r2SCAN gives monoclinic Zn3FeSe4 (Cm) a density of 5.19 g/cm³, an energy above competing phases of 37 meV/atom, a cohesive energy of 3.10 eV/atom and a states at Fermi level of 0.00 per eV per atom.